Calculated properties

| Compound | Symmetry | Theory | Extinction coefficient k of the film at 532 nm | Thin-film refractive index (n) at λ = 532 nm |
|---|---|---|---|---|
| Ta2As4O11 | P-1 | r2SCAN with the gap of HSE06, with independent particles | 0.00 | 2.10 |
| Nb2Sb4O11 | P-1 | r2SCAN with the gap of HSE06, with independent particles | 0.00 | 2.38 |
| K2Mo2O7 | P-1 | r2SCAN with the gap of HSE06, with independent particles | 0.00 | 1.98 |
| Lu2MgS4 | Fd-3m | r2SCAN with the gap of HSE06, with independent particles | 0.00 | 2.39 |
| CaZnOS | P6_3mc | r2SCAN with the gap of HSE06, with independent particles | 0.00 | 2.16 |
| ordered Ga0.25Al0.75N | Pm | r2SCAN with the gap of HSE06, with independent particles | 0.00 | 2.09 |
| LaTiSbO6 | P312 | r2SCAN with the gap of HSE06, with independent particles | 0.00 | 2.04 |
| Rb2Hg(TeO3)2 | C2/m | r2SCAN with the gap of HSE06, with independent particles | 0.00 | 1.89 |
| Pb2ZrS4 | Pbam | r2SCAN with the gap of HSE06, with independent particles | 0.12 | 3.50 |
| Ba2CdAs2 | Cmc2_1 | r2SCAN with the gap of HSE06, with independent particles | 0.72 | 3.83 |
| BaZn7O8 | P3m1 | r2SCAN with the gap of HSE06, with independent particles | 0.00 | 2.11 |
| K2GeSe3 | P-1 | r2SCAN with the gap of HSE06, with independent particles | 0.00 | 2.25 |